DFT results

r2SCAN+rVV10 predicts that SrAl4O7(100) [C2/c] with an Ac(111) [Fm-3m] overlayer (remark: this method failed a lab check: work of separation) has an ideal work of separation of 1.15 J/m². r2SCAN+rVV10 gives AlTi4N3(0001) [P63/mmc] with a Ti2N(110) [P42/mnm] overlayer an ideal work of separation of 3.67 J/m², a shortest film–substrate distance of 2.53 angstrom and an interfacial contact potential of -1.40 eV.